Computed values

nickel silicide NiSi (space group Pnma), Al_Si–C_Ni pair with C off-center, MnP type structure, 96-site supercell, 4.11 Å apart, on lattice sites 4.09 Å apart, sharing 1 host neighbour, C beside 4 Si and 1 Ni | DFT-r2SCAN | closest C-Si contact: 1.89 Å | displacement of C from the ideal lattice site: 0.91 Å